Calculated properties

Formula; Symmetry; Theory; Result
KTl2Ni2F7; I4/mmm; r²SCAN+U; modulus of the Ni atomic spin moment with SO coupling 1.73 Bohr magnetons
MgZrRhPt; F-43m; r2SCAN; "plasma frequency ω_p 5.80 eV; rms band velocity at the Fermi level 5.90 ×10⁵ m/s; ρ_0 × λ 9.11 ×10⁻¹⁶ Ω m²"
Rb2PuCl6; P63mc; r²SCAN+rVV10 shifted to the HSE06 gap; "long-wavelength refractive index 1.76; ion-clamped dielectric constant 3.09; n(589 nm) 1.80; optical anisotropy Δn in the long-wavelength limit 0.037; double refraction for 589 nm light 0.046; constringence 20"
Cs2CrF6; Fm-3m; r²SCAN+U; "valence band edge splitting ΔE_v between spin channels 1.66 eV; energy of the other spin channel's band edge above the conduction band minimum 1.49 eV"